DFT results

Calculations on AuSbO₃ (space group No. 12) (T = 300 K) with r2SCAN yield a median mean free path Λ of thermal energy carriers of 57 nm, a median group velocity vg of the heat carriers of 2.3 km s⁻¹ and a τ_median of heat-conducting phonons of 28 ps.

With r2SCAN, we obtain for Nd₃NiGaS₇ (space group No. 173) (T = 300 K) a median mean free path Λ of thermal energy carriers of 34 nm, a median group velocity vg of the heat carriers of 2.2 km s⁻¹ and a τ_median of heat-conducting phonons of 14 ps.

Calculations on Ga₄GeSb₂Te (space group No. 121) (T = 300 K) with r2SCAN+rVV10 yield a median mean free path Λ of thermal energy carriers of 130 nm, a median group velocity vg of the heat carriers of 2.0 km s⁻¹ and a τ_median of heat-conducting phonons of 46 ps.

With r2SCAN, we obtain for BaSbF₇ (space group No. 2) (T = 300 K) a median mean free path Λ of thermal energy carriers of 3.5 nm, a median group velocity vg of the heat carriers of 1.6 km s⁻¹ and a τ_median of heat-conducting phonons of 2.2 ps.